First-principles data

| Formula | Symmetry | Case | Method | Remark | Work function [eV] |
|---|---|---|---|---|---|
| Bi2Te3-type indium sesquitelluride | R-3m | nanosheet, 3-layer slab | LDA | - | 5.45 |
| tetragonal Bi2Pd | - | nanosheet, 2-layer slab | PBE+D3(BJ) | - | 3.80 |
| VS2 | P-3m1 | sheet, 2 layers | PBE | - | 5.50 |
| Au3 Li2 Sn1 | C2/m | (010) surface, 6.3 Å thin film | PBE | - | 3.78 |
| tungsten(IV) sulfide (WS2) | - | antimony at the sulfur position in a sheet, -2% in-plane biaxial strain, 1 in 24 substituted | PBE | doubtful | 5.42 |
| B2 Fe1 Ni1 | Pmn2_1 | (010) surface, 10.4 Å thin film | r2SCAN | doubtful | 4.39 |
| C1b NiMnSb | - | (110) surface, 10.3 Å thin film | LDA | - | 4.55 |
| WMoSi4 | - | (010) film, about 8 Å thick ({001} on the underlying tetragonal axes), with Ge for the outermost Si | PBE | - | 4.35 |